formula	space group	case	theory	surface energy σ [J m-2]
(11-20) Al1 Ga1 O3 surface	R3c	9.8-Å-thick slab	GGA-PBEsol	1.80
(101) tetragonal YBa2Cu3O6 surface	-	7.4-Å-thick slab	r²SCAN	1.05